We ran r²SCAN on scandium monotelluride (ScTe) [P63/mmc] (no spin) and found that its energy of formation is -1.28 eV per atom.
When hexagonal zirconium ruthenium phosphide is calculated with GGA-PBE, the energy of formation is -1.13 eV per atom.
We ran r²SCAN on HfNBr [Pmmn] and found that its energy of formation is -1.91 eV per atom.
We ran r²SCAN on TmHf3Ni4 [Pm] and found that its energy of formation is -0.48 eV per atom.
We ran r²SCAN+rVV10 on CoMnS2 [P-3m1] and found that its energy of formation is -0.69 eV per atom.
We ran r²SCAN+rVV10 on TlBa2TaO6 [Fm-3m] and found that its energy of formation is -2.75 eV per atom.
When Ag6ZrF14 [C2/m] is calculated with r²SCAN, the energy of formation is -1.91 eV per atom.
When BaSr2Cl6 [I4/mmm] is calculated with r²SCAN, the energy of formation is -2.88 eV per atom.
When Sc(OH)2Br [Pna21] is calculated with r²SCAN+rVV10, the energy of formation is -2.08 eV per atom.
We ran r²SCAN+U on Mn3Ti5O12 [P1] and found that its energy of formation is -2.89 eV per atom.
When KLa2FeO4 [P-3m1] is calculated with r²SCAN, the energy of formation is -2.66 eV per atom.
When CsZn4P3 [P4/mmm] is calculated with r²SCAN, the energy of formation is -0.42 eV per atom.
We ran r²SCAN+rVV10 on Zr2IBr3 [Pmn21] and found that its energy of formation is -1.38 eV per atom.
When elpasolite cesium sodium yttrium fluoride is calculated with HSE06, the energy of formation is -3.46 eV per atom.
When FeVO3 [C2/m] is calculated with r²SCAN+rVV10, the energy of formation is -2.19 eV per atom.
In the lab, K2SO4 (II, Pnma) shows a formation enthalpy of -342.66 kcal/mol (298 K). When potassium sulphate (K2SO4) [P-3m1] is calculated with r²SCAN+rVV10, the energy of formation is -2.07 eV per atom.
We ran GGA-PBE on Rh2NbGa [Fm-3m] and found that its energy of formation is -0.49 eV per atom.
We ran r²SCAN on CsRb(SCN)2 [P1] and found that its energy of formation is -0.52 eV per atom.
We ran r²SCAN on TaNb5Si4 [P4/m] and found that its energy of formation is -0.70 eV per atom.
We ran GGA-PBE on RbCrBr3 [P63/mmc] and found that its energy of formation is -1.09 eV per atom.
We ran r²SCAN+rVV10 on Na2Ti3Br8 [R3m] and found that its energy of formation is -1.45 eV per atom.
We ran PBE0 on K2TlCl3 [Cmmm] and found that its energy of formation is -1.70 eV per atom.
When PbFeO2F [P4mm] is calculated with r²SCAN+U, the energy of formation is -1.85 eV per atom.
We ran r²SCAN on magnesium hexafluorozirconate (MgZrF6) [Cmcm] and found that its energy of formation is -3.92 eV per atom.
We ran GGA-PBEsol on Ti3Co2Ni2Be5 [C2/m] and found that its energy of formation is -0.32 eV per atom.
When Fe2NiSi6 [Cmmm] is calculated with r²SCAN, the energy of formation is -0.21 eV per atom.
We ran r²SCAN+D4 on phosphorus trichloride (PCl3) [Pnma] and found that its energy of formation is -0.86 eV per atom.
In experiments on HgO (red, Pnma), the formation enthalpy is -90.71 kJ/mol (298 K). We ran r²SCAN+rVV10 on mercury(II) oxide (HgO) [Pccn] and found that its energy of formation is -0.43 eV per atom.
When FeCoSi [P-3m1] is calculated with r²SCAN+rVV10, the energy of formation is -0.37 eV per atom.
We ran r²SCAN+U on Na5Co7F24 [P-1] and found that its energy of formation is -2.43 eV per atom.
We ran r²SCAN+rVV10 on La3ZrSb5 [P63/mcm] and found that its energy of formation is -1.25 eV per atom.
We ran GGA-PBE on lacunar spinel GaTi4S8 and found that its energy of formation is -1.27 eV per atom.